(110) superlattice composed of the perovskites SrTiO3 and SrSnO3, alternating slabs 1 and 1 cation planes thick, cell and ions relaxed without stress, sp. gr. P21, pseudocubic axes ordered a ≤ b by PBEsol on r2SCAN+rVV10 geometries (remark: not checked against measurements) -> mean Z*aa(Sr) 2.54 e, avg. Sr Born effective charge (BEC, bb component) 2.57 e, mean Born effective charge Z*cc of Sr 2.53 e, mean Z*aa(Sn) 4.97 e, avg. Sn Born effective charge (BEC, bb component) 4.96 e, mean Born effective charge Z*cc of Sn 4.30 e
Zr-site co-substituted SrZrO3 perovskite (1 Zn + 2 Ta, 8-f.u. cell), most stable configuration found, fully relaxed, P-1 symmetry, pseudocubic a ≤ b ≤ c by PBEsol on r2SCAN+rVV10 geometries (remark: not checked against measurements) -> mean Z*aa(Sr) 2.54 e, avg. Sr Born effective charge (BEC, bb component) 2.50 e, mean Born effective charge Z*cc of Sr 2.55 e, mean Z*aa(Zn) 2.74 e, avg. Zn Born effective charge (BEC, bb component) 2.85 e, mean Born effective charge Z*cc of Zn 2.83 e